Calculated properties

Within HSE, MgZnCdSSe2 [Cc, monoclinic] is found to have a mass per unit volume of 4.368 g/cc, a mean nearest-neighbour distance of 2.444 Å, a lattice constant a of 12.39 Å, a lattice parameter b of 7.152 Å, a c of 6.728 Å and a lattice angle β of the conventional cell of 90.20 degrees.
CdSe [R-3m, rhombohedral] was studied in r²SCAN+rVV10, where its mass per unit volume equals 5.331 g/cc, its mean nearest-neighbour distance equals 2.560 Å, its lattice constant a equals 4.350 Å, its c equals 21.83 Å and its average of the 3 shortest interatomic distances from the Cd site equals 2.560 Å. When CdSe (P63mc) is measured, the density is 5.66 g/cm³.
ZrSe2 [I-42d] was studied in GGA-PBEsol, where its mass per unit volume equals 4.403 g/cc, its mean nearest-neighbour distance equals 2.527 Å, its lattice constant a equals 5.838 Å, its c equals 11.03 Å and its average of the 4 shortest interatomic distances from the Zr site equals 2.527 Å. In experiments on ZrSe2 (P-3m1), the density is 5.47 g/cm³.
Within r²SCAN, CsRbAuBi [Ama2, orthorhombic] is found to have a mass per unit volume of 6.114 g/cc, a mean nearest-neighbour distance of 3.183 Å, a lattice constant a of 7.340 Å, a lattice parameter b of 7.969 Å, a c of 11.60 Å and an average of the 2 shortest interatomic distances from the Rb site of 3.551 Å.
Within r²SCAN, Ti4Ga3 [P6/mmm, hexagonal] is found to have a mass per unit volume of 6.105 g/cc, a mean nearest-neighbour distance of 2.548 Å, a lattice constant a of 5.091 Å, a c of 4.854 Å and an average of the 12 shortest interatomic distances from the Ga site of 2.747 Å.
Within GGA-PBEsol, CsNaK4I6 [C2/m, monoclinic] is found to have a mass per unit volume of 3.433 g/cc, a mean nearest-neighbour distance of 3.451 Å, a lattice constant a of 25.71 Å, a lattice parameter b of 4.954 Å, a c of 8.651 Å and a lattice angle β of the conventional cell of 109.5 degrees.
Within r²SCAN, CaLaPb6 [Fm-3m, cubic] is found to have a mass per unit volume of 9.822 g/cc, a mean nearest-neighbour distance of 3.490 Å, a lattice constant a of 9.871 Å, a mean nearest-neighbour (NN) distance of lanthanum for a coordination number of 12 of 3.490 Å and a mean nearest-neighbour (NN) distance of calcium for a coordination number of 12 of 3.490 Å.
Within HSE, Rb2LiTeH [P4/mmm, tetragonal] is found to have a mass per unit volume of 3.354 g/cc, a mean nearest-neighbour distance of 2.822 Å, a lattice constant a of 5.630 Å, a c of 4.787 Å and an average of the 2 shortest interatomic distances from the Li site of 2.393 Å.
MgCd4Se5 [I-4m2] was studied in r²SCAN, where its mass per unit volume equals 5.091 g/cc, its mean nearest-neighbour distance equals 2.632 Å, its lattice constant a equals 4.318 Å, its c equals 30.40 Å and its average of the 4 shortest interatomic distances from the Se site equals 2.641 Å.
Within GGA-PBEsol, Nb3Mo3Pt2 [R32, rhombohedral] is found to have a mass per unit volume of 12.38 g/cc, a mean nearest-neighbour distance of 2.592 Å, a lattice constant a of 7.124 Å, a c of 8.763 Å and an average of the 14 shortest interatomic distances from the Nb site of 2.936 Å.
Within r²SCAN, ZrSi2 [P6222] is found to have a mass per unit volume of 4.907 g/cc, a mean nearest-neighbour distance of 2.693 Å, a lattice constant a of 5.005 Å, a c of 6.896 Å and a minimum nearest-neighbour distance for Zr of 2.740 Å. When ZrSi2 (orthorhombic, Cmcm) is measured, the density is 4.88 g/cm³ (theoretical density).
BaMg2N2 [P-3m1, trigonal] was studied in r²SCAN, where its mass per unit volume equals 4.538 g/cc, its mean nearest-neighbour distance equals 2.334 Å, its lattice constant a equals 3.674 Å, its c equals 6.697 Å and its average of the 4 shortest interatomic distances from the N site equals 2.193 Å.
In2SeBr4 [I4/mmm] was studied in HSE, where its mass per unit volume equals 4.101 g/cc, its mean nearest-neighbour distance equals 2.846 Å, its lattice constant a equals 7.630 Å, its c equals 8.739 Å and its average distance from the Br site to its first coordination shell equals 2.595 Å.
PbMg4Te2SSe2 [Cm, monoclinic] was studied in GGA-PBEsol, where its mass per unit volume equals 5.302 g/cc, its mean nearest-neighbour distance equals 2.759 Å, its lattice constant a equals 13.47 Å, its lattice parameter b equals 4.038 Å, its c equals 9.927 Å and its lattice angle β of the conventional cell equals 119.6 degrees.
Within r²SCAN, PbSiO4 [Cmmm, orthorhombic] is found to have a mass per unit volume of 7.732 g/cc, a mean nearest-neighbour distance of 1.850 Å, a lattice constant a of 6.433 Å, a lattice parameter b of 6.609 Å, a c of 3.023 Å and an average of the 6 shortest interatomic distances from the Pb site of 2.135 Å.
Within r²SCAN+D3(BJ), TeCl [C2/m, monoclinic] is found to have a mass per unit volume of 4.569 g/cc, a mean nearest-neighbour distance of 2.621 Å, a lattice constant a of 13.68 Å, a lattice parameter b of 4.059 Å, a c of 10.68 Å and a lattice angle β of the conventional cell of 126.9 degrees.